First-principles data

Crystal & Symmetry & Case & Theory & Calculated energy gap [eV] & measured \\
\hline
MnAs₂ & Pnnm & - & r²SCAN & 0.0 & - \\
Na₇TlCl₈ & Fm3̄m & - & r2SCAN+rVV10 & 4.5 & - \\
Ag2BeSnS4 & I-4 & - & DD-r2SCANH with spin-orbit coupling & 2.4 & - \\
Cd₃As₂S₈ & P4̄n2 & - & HSE06+D3 & 3.1 & - \\
BeHfTe & P6₃/mmc & - & r2SCAN+rVV10 & 0.0 & - \\
ordered In₀.₇₅Ga₀.₂₅N & I4̄2m & start: HSE06 & GW (G0W0@HSE06) & 1.4 & - \\
Y₅GaSi₆O₂₁ & C2 & - & PBE0 & 7.1 & - \\
GdAg₁₆Al₇B₈O₃₂ & I4̄ & - & HSE & 1.8 & - \\
In2(CN2)3 & C2/m & - & HSE & 3.5 & - \\
Ga9Al7O24 & R3 & - & r²SCAN & 4.8 & - \\
Y₂₃AgAl₈O₄₈ & Pm & - & HSE & 1.7 & - \\
Bi₂SeS₂ & R3̄m & - & r2SCAN+rVV10 & 1.1 & - \\
Tl₄Sn₅S₁₂ & P1̄ & - & r2SCAN+rVV10 & 1.5 & band gap = 1.51 eV \\
Ni₁₁Mn₃O₁₆ & C2/m & - & r2SCAN+U & 1.4 & - \\
Cs₂NaYH₃F₃ & P4/mmm & - & HSE & 4.4 & - \\
SrSi & P21/c & - & HSE & 0.6 & - \\